Calculated properties

AlCuCoTa [P4mm], iridium-for-cobalt substitution (Ir_Co), 1-in-8 replacement by HSE06 (remark: doubtful: the cell isn't fully relaxed) -> energy of substitution -1.60 eV
Pd5SnP [P4/mmm], Sb substituting for Sn, 1 in 4 by MACE-MPA-0 (machine-learned potential) -> energy of substitution 0.52 eV
V2Cl3Br3 [P-62m], Mg substituting for V, 1 in 6 by r2SCAN+D3(BJ) -> energy of substitution -0.37 eV
Pd9NbHf2 [P4/mmm], molybdenum-for-hafnium substitution (Mo_Hf), 1-in-4 replacement by PBEsol -> energy of substitution 3.48 eV
Zr3TiN4 [I4/mmm], O substituting for N (next to 1 Ti and 5 Zr), 1 in 16 by PBEsol -> energy of substitution -1.48 eV
pentatitanium trisilicide [P63/mcm], nickel-for-titanium substitution (Ni_Ti) (15-fold site), 1-in-20 replacement by HSE06 (remark: doubtful: it includes the strain energy of another functional's geometry) -> energy of substitution 1.74 eV
wolframite-type nickel molybdate [P2/c], beryllium-for-nickel substitution (Be_Ni), 1-in-4 replacement by GAM (remark: not the ground state; doubtful: it includes the strain energy of another functional's geometry) -> energy of substitution -3.08 eV
TiRuFeGe [F-43m], Tl substituting for Ge, 1 in 8 by LDA (remark: doubtful: it includes the strain energy of another functional's geometry) -> energy of substitution 2.67 eV